## oxygen vacancy in amorphous indium–gallium–zinc oxide (In:Ga:Zn atomic ratio 4:1:1), EF at CBM, ½O2 as reference state, 174-atom structure no. 7
HISS results
remark: a learned potential made the glass; not checked against measurements
E_f at the most stable site (q = +2): 2.42 eV